Calculated properties

* ordered AlP0.5Sb0.5 (Ima2), Si_P (site 2 of 2), sublattice concentration 1/8: DFT-PBE substitution energy E_sub 1.7 eV
* stannite Cu2CdSnSe4 (I-42m), Sb_Sn, sublattice concentration 1/4: MACE-MPA-0 (machine-learned potential) substitution energy E_sub 0.9 eV
* Pd3P2S8 (P-3m1), As substituting for P, 1 in 4: MACE-MPA-0+D3(BJ) (machine-learned potential) substitution energy E_sub 1.2 eV
* ordered YSc0.5Al0.5N2 (R-3m), O_N (next to 3 Al and 3 Y), sublattice concentration 1/16: MACE-MPA-0 (machine-learned potential) substitution energy E_sub -3.2 eV